sodium cuprate(III) (NaCuO2) [Cmcm] was studied in DFT-r2SCAN, where its crystal density equals 3.82 g/cm^3, its decomposition energy ΔEd (compound minus competing phases) equals 9 meV/atom and its cohesive energy (E_coh) equals 3.81 eV per atom.
Within DFT-PBE, the protactinium iron silicide PaFe2Si2 [I4/mmm] is found to have a crystal density of 8.95 g/cm^3, a decomposition energy ΔEd (compound minus competing phases) of -78 meV/atom, a cohesive energy (E_coh) of 5.87 eV per atom and a DOS at EF of 0.69 per eV per atom.
Within r2SCAN+rVV10, rhombohedral germanium monoselenide is found to have a crystal density of 5.49 g/cm^3, a decomposition energy ΔEd (compound minus competing phases) of 53 meV/atom and a cohesive energy (E_coh) of 3.57 eV per atom. In the lab, GeSe (Pnma) shows a density of 5.6 g/cm³ and a cohesive energy of 642 kJ/mol (heats of formation).
CsH2F3 [Imm2] was studied in DFT-r2SCAN, where its crystal density equals 2.68 g/cm^3 and its cohesive energy (E_coh) equals 3.51 eV per atom.
the bismuth copper oxide BiCuO2 [P21/m] was studied in r2SCAN+D4, where its crystal density equals 7.99 g/cm^3.
Hg2AsCl [Pmma] was studied in r2SCAN+D4, where its crystal density equals 7.48 g/cm^3 and its decomposition energy ΔEd (compound minus competing phases) equals 20 meV/atom.
FeB-type YNi [Pnma] was studied in DFT-r2SCAN, where its crystal density equals 6.10 g/cm^3, its decomposition energy ΔEd (compound minus competing phases) equals -28 meV/atom, its cohesive energy (E_coh) equals 4.76 eV per atom and its DOS at EF equals 0.70 per eV per atom.
NaAgAs2Te4 [C2/m] was studied in r2SCAN+rVV10, where its crystal density equals 6.00 g/cm^3 and its cohesive energy (E_coh) equals 2.76 eV per atom.
Within DFT-r2SCAN, the magnesium beryllium selenide MgBeSe2 [I-42d] is found to have a crystal density of 3.72 g/cm^3, a decomposition energy ΔEd (compound minus competing phases) of 44 meV/atom and a cohesive energy (E_coh) of 3.80 eV per atom.
the rubidium bismuth sulfide RbBiS2 [P21/c] was studied in r2SCAN+rVV10, where its crystal density equals 4.75 g/cm^3 and its cohesive energy (E_coh) equals 3.24 eV per atom.
Within DFT-r2SCAN, LiSbS2 [Fdd2] is found to have a crystal density of 3.81 g/cm^3 and a cohesive energy (E_coh) of 3.27 eV per atom.
Within DFT-r2SCAN, intermetallic Pt2ZrIn [P63/mmc] is found to have a crystal density of 13.21 g/cm^3, a decomposition energy ΔEd (compound minus competing phases) of 10 meV/atom, a cohesive energy (E_coh) of 5.82 eV per atom and a DOS at EF of 0.52 per eV per atom.
Within r2SCAN+rVV10, Li4SeBr2 [R3m] is found to have a crystal density of 3.08 g/cm^3, a decomposition energy ΔEd (compound minus competing phases) of 62 meV/atom and a cohesive energy (E_coh) of 3.27 eV per atom.
Nb3CS2 [R-3m] was studied in DFT-r2SCAN, where its crystal density equals 6.83 g/cm^3, its decomposition energy ΔEd (compound minus competing phases) equals 49 meV/atom, its cohesive energy (E_coh) equals 6.45 eV per atom and its DOS at EF equals 0.48 per eV per atom.
Within DFT-r2SCAN, the potassium sodium sulfide KNa3S4 [P-6m2] is found to have a crystal density of 2.04 g/cm^3, a decomposition energy ΔEd (compound minus competing phases) of 66 meV/atom and a cohesive energy (E_coh) of 2.96 eV per atom.
the lithium strontium bismuth bromide LiSrBi2Br [P4/nmm] was studied in r2SCAN+rVV10, where its crystal density equals 6.83 g/cm^3, its decomposition energy ΔEd (compound minus competing phases) equals 40 meV/atom, its cohesive energy (E_coh) equals 3.12 eV per atom and its DOS at EF equals 0.28 per eV per atom.